Simulation summary

formula  symmetry  method  quasiparticle band narrowing at the Fermi energy (G₀W₀ on top of r²SCAN) [%]  G0W0 occupied bandwidth (r2SCAN starting point) [eV]  Fermi-level renormalisation factor Z from single-shot GW on r²SCAN
orthorhombic BiIn₂Te₃  Immm  G0W0@r2SCAN  -2  6.60  0.737
cubic KLaTiNbO₆  F4̄3m  G0W0@r2SCAN  -22  0.73  0.601
tetragonal RbNb₄HO₅  P4/mmm  G0W0@r2SCAN  -3  8.77  0.657
Ba2Cd3Bi4  Cmce  G0W0@r2SCAN  -2  5.31  0.707
rhombohedral LiHfS₂  R3m  G0W0@r2SCAN  1  1.14  0.672
InZr4Se8  R-3m  G0W0@r2SCAN  -7  7.19  0.648
monoclinic ZrTe₃  P2₁/m  G0W0@r2SCAN  -9  5.84  0.711
Ba3Ge2N2  P21/m  G0W0@r2SCAN  -4  3.77  0.65
orthorhombic LiSr₂Ge₃  Fmmm  G0W0@r2SCAN  -4  4.28  0.681
rhombohedral RbCd₄As₃  R3̄m  G0W0@r2SCAN  -14  5.63  0.718
monoclinic HfTa₂Te₆  C2/m  G0W0@r2SCAN  -3  6.11  0.678
tetragonal Pb₄InTe₅  I4/mmm  G0W0@r2SCAN  -5  5.94  0.732
orthorhombic TaMoTe₄  Pmn2₁  G0W0@r2SCAN  0.00  6.05  0.678
rhombohedral In₃Se₄  R3̄m  G0W0@r2SCAN  -4  7.52  0.701
tetragonal CsBa₂Bi₂O₇  I4mm  G0W0@r2SCAN  -10  13.50  0.627
monoclinic SbTeSe₄  P2/m  G0W0@r2SCAN  -3  6.24  0.671
In2Bi  P63/mmc  G0W0@r2SCAN  2  7.27  0.763
tetragonal BaMg₂Ge₂  I4/mmm  G0W0@r2SCAN  -2  4.62  0.704
monoclinic Tl₅Cd₂Te₅  C2/m  G0W0@r2SCAN  -2  6.74  0.693
TlSe-type InGaTe₂  -  G0W0@r2SCAN  -21  7.39  0.756
rhombohedral BiGe₄Te₅  R3̄m  G0W0@r2SCAN  -3  9.51  0.749
orthorhombic Ca₅Al₂Bi₆  Pbam  G0W0@r2SCAN  -10  4.30  0.704
Chevrel-phase PbMo₆S₈  -  G0W0@r2SCAN  0.00  6.23  0.662
rhombohedral NaCaTa₂O₆  R32  G0W0@r2SCAN  5  0.61  0.637
monoclinic Sr₂CaSbO₆  P2₁/c  G0W0@r2SCAN  0.00  3.27  0.393
B1 SnC  -  G0W0@r2SCAN  0.00  9.29  0.731
hexagonal PbTa₃S₆  P6₃/mcm  G0W0@r2SCAN  -4  7.10  0.661
monoclinic Ba₃Zn₂As₄  C2/m  G0W0@r2SCAN  -12  5.34  0.681
cubic BaTaO₃  Pm3̄m  G0W0@r2SCAN  8  1.12  0.654
trigonal Ge₂Sb₂Te₅  -  G0W0@r2SCAN  -5  10.35  0.744
trigonal Sb₄AsTe₇  P3̄m1  G0W0@r2SCAN  -4  6.39  0.738
LiSn3Se4  I4/mmm  G0W0@r2SCAN  -4  8.53  0.728